DFT results

## C8Br8O2Te2 (P-1)
rVV10 results
heat of formation: 0.01 eV atom⁻¹

## VMoWReSe8 (Pmm2)
SCAN results
remark: doubtful: it includes the strain energy of another functional's geometry
heat of formation: -0.51 eV atom⁻¹

## RuMoGe (P-6m2)
MACE-MPA-0 (machine-learned potential) results
heat of formation: -0.16 eV atom⁻¹

## La2AsSe (Fmmm)
DFT-HSE06 results
remark: doubtful: it includes the strain energy of another functional's geometry
heat of formation: -2.07 eV atom⁻¹

## Hg3ZnTe4 (P-43m)
DFT-r2SCAN results
heat of formation: -0.28 eV atom⁻¹

## MoPd8 (I4/mmm)
DFT-HSE06 results
heat of formation: -0.14 eV atom⁻¹

## Co7Cu5 (P3m1)
TM results
remark: doubtful: it includes the strain energy of another functional's geometry
heat of formation: 0.08 eV atom⁻¹

## OsS2Br12 (C2/m)
rVV10 results
heat of formation: -0.38 eV atom⁻¹

## AuRbCs4O2S (P4/mmm)
SevenNet-0 (machine-learned potential) results
heat of formation: -1.00 eV atom⁻¹

## ZnCdMg2O4 (Cmmm)
DFT-r2SCAN results
heat of formation: -2.14 eV atom⁻¹

## PtTlSbO6 (P312)
TM results
heat of formation: -1.06 eV atom⁻¹

## Si3GeC4 (Cm), Cm order with 33% unlike pairs
r2SCAN+SOC results
remark: doubtful: it includes the strain energy of another functional's geometry
heat of formation: -0.18 eV atom⁻¹

## Hf4Se3S (C2)
DFT-HSE06 results
heat of formation: -1.39 eV atom⁻¹

## ZrTaS2Te2 (P3m1)
r2SCAN+D3(BJ) results
heat of formation: -1.08 eV atom⁻¹

## SnGe3C6 (R3m)
vdW-DF3-opt2 results
remark: doubtful: it includes the strain energy of another functional's geometry
heat of formation: 0.99 eV atom⁻¹

## Mg3Ir2Sc3 (P-62m)
MACE-MPA-0 (machine-learned potential) results
heat of formation: -0.50 eV atom⁻¹